Computed values

dissociation of adsorbed CH₃C(C)CHC(CH₂)CH₃ into adsorbed CH₃C(C)CHC(CH)CH₃ and H on Ru(0001) by rev-vdW-DF2 (remark: not checked against measurements) => reaction energy relative to isolated adsorbed species, without coadsorbate interactions -0.51 eV
bare molybdenum(110), reaction HfI4 → HfI3* + I*, slab cell with a surface area of 1.12 nm² by r²SCAN+rVV10 (remark: not checked against measurements; the path is probably at a poor site) => ΔE, separated reactants → adsorbed products, annealed surface -5.37 eV
model SiOCH: methylated a-SiO₂, 2.8 Si-CH₃ nm⁻², 1.4 OH nm⁻², reaction BuNH2 → C4H10N* + H* (by N-H scission, opening one of the surface's Si-O bonds; BuNH2 = butylamine), slab cell with a surface area of 1.45 nm² by r²SCAN+rVV10 (remark: not checked against measurements; one patch of a glass that a learned potential made; the slab may have a lower form) => reaction energy from the separated reactants to the adsorbed products -0.51 eV
elementary step *Ir(acac)2 → *Ir(acac) + *acac on the Ir(111) facet, acac: acetylacetonate by rev-vdW-DF2 (remark: this method puts whole depositions too far uphill) => reaction energy relative to isolated adsorbed species, without coadsorbate interactions -0.17 eV
reaction CHNC(CH₃)NC* + O* → CNC(CH₃)NC* + OH* on the Rh(111) surface by RPBE//rev-vdW-DF2 (remark: not checked against measurements) => reaction energy relative to isolated adsorbed species, without coadsorbate interactions -0.15 eV
Si(100)-(2×1), with one F on each dimer atom, etch step (*Si)2(*SiF)SiF + F2(g) → (*Si)(*SiF)SiF2 + *SiF (F2 breaking the Si-Si back bond), 1.18 nm² cell by r²SCAN+rVV10 (remark: not checked against measurements) => energy of the product relative to the separated reactants -7.22 eV